DFT results

## β-Ga₂O₃ (space group C2/m), F–vacancy defect pair (F(O)–V(Ga)), charge -1, spin 1/2, on the Ga site with 4 O at a mean 1.84 Å and the O site with 3 Ga at a mean 1.91 Å, about Cs symmetry, nucleus: Ga with 6 O at 1.96 to 2.04 Å, part of the defect, 3.71 Å from the atom with the most spin
DD-PBE0 on HSE06 geometries results
e²qQ/h for ⁶⁹Ga: 21.0 MHz
∫(ρ↑ − ρ↓) dV over the atom's Voronoi cell: 0.000 electrons

## wurtzite GaN, Ga on the N site (Ga(N)), charge +1, spin 3/2, about C3v symmetry, nucleus: Ga with 4 Ga at 2.33 to 2.34 Å, part of the defect and with the most spin
DD-PBE0 on HSE06 geometries results
e²qQ/h for ⁶⁹Ga: -0.62 MHz
∫(ρ↑ − ρ↓) dV over the atom's Voronoi cell: 1.064 electrons